DFT results

InP, substitutional Be impurity at the In site paired with a H interstitial, in the q = 0 charge state by DFT (r2SCAN) (remark: such values missed their lab check, which had only other elements; one k-point can split like atoms by about 0.3 eV) → average initial-state P 2p core-level shift (CLS, binding-energy scale) from pristine bulk for 3 atoms in the shell 2.5 Å from the defect center, lower in value of the shell's 2 environments -0.10 eV, initial-state ΔEB(P 2p) w.r.t. perfect crystal (one atom at r = 2.5 Å from defect center, higher-valued of 2 site types at this r) 0.36 eV, In 3d ΔBE (initial state, defective minus perfect crystal, 3-atom average at 4.0 Å from the defect center) 0.02 eV, In 3d ΔBE (initial state, defective minus perfect crystal, 4-atom average at 4.1 Å from the defect center) 0.06 eV, In 3d ΔBE (initial state, defective minus perfect crystal, 3-atom average at 4.5 Å from the defect center) -0.01 eV
GaP, substitutional Si impurity at the Ga site paired with a substitutional Te impurity at the P site, in the q = 0 charge state by DFT (r2SCAN) (remark: such values missed their lab check, which had only other elements; one k-point can split like atoms by about 0.3 eV) → P 2p ΔBE (initial state, defective minus perfect crystal, 3-atom average at 2.5 Å from the defect center) 0.06 eV, Ga 2p ΔBE (initial state, defective minus perfect crystal, 3-atom average at 3.8 Å from the defect center) 0.14 eV, Ga 2p ΔBE (initial state, defective minus perfect crystal, 2-atom average at 3.9 Å from the defect center) 0.08 eV, Ga 2p ΔBE (initial state, defective minus perfect crystal, 3-atom average at 4.1 Å from the defect center) -0.15 eV, P 2p ΔBE (initial state, defective minus perfect crystal, 3-atom average at 4.8 Å from the defect center) -0.05 eV, P 2p ΔBE (initial state, defective minus perfect crystal, 2-atom average at 6.2 Å from the defect center) -0.12 eV